DFT results

| Formula | System | Method | Largest C–W–N bond angle [degrees] |
|---|---|---|---|
| gaseous W(CO)4(NCMe) | name: (acetonitrile)tetracarbonyltungsten | ωB97X-D3(BJ) | 167 |
| gaseous W(CO)4(NH3) | name: amminetetracarbonyltungsten | ωB97X-D3(BJ) | 158 |